DFT results

| compound | space group | case | theory | remark | mean electron mass [m_e] |
|---|---|---|---|---|---|
| Lu3NbO7 | Cmcm | - | GGA-PBEsol | doubtful | 2.34 |
| Ba2CaZnC4O12 | Pm | - | GGA-PBEsol | - | 1.00 |
| YK2BiSeS3 | Pm | - | r²SCAN | - | 0.42 |
| Zn6MgS6Se | R3m | - | r²SCAN+rVV10 | - | 0.19 |
| Mg2Ga2Se3Te2 | P-3m1 | - | rev-vdW-DF2 | - | 0.26 |
| K2YTlI6 | R3 | - | MVS | - | 0.96 |
| Ba5SrO2Se4 | C2/m | - | r²SCAN | - | 0.53 |
| Cs2Sb2STe2Se | P1 | - | GGA-PBEsol | - | 0.79 |
| Mg2Zn2S3Te | R3m | - | r²SCAN | - | 0.21 |
| lithium aluminum selenide | P-4m2 | - | r²SCAN | - | 0.24 |
| PbCd5Te3S3 | P1 | - | SOGGA | - | 0.17 |
| Cu2ScAlO4 | R-3m | 1 + 1 superlattice | GGA-PBEsol | - | 0.60 |
| MgZnSc4O8 | R3m | - | r²SCAN | - | 1.06 |
| CsRbLiGaH6 | P3m1 | - | r²SCAN+SOC | - | 0.42 |
| CaMnSe2O8 | C2/m | - | r²SCAN+rVV10 | - | 0.52 |
| RbSrTlCl6 | P312 | - | r²SCAN+D4 | - | 1.03 |